Computed values

| Formula | Space group | Method | Volume [Å³ per atom] |
|---|---|---|---|
| Ga$_{2}$InAs$_{3}$ | No. 156 | r²SCAN+D3(BJ)-ATM+SOC | 24.3 |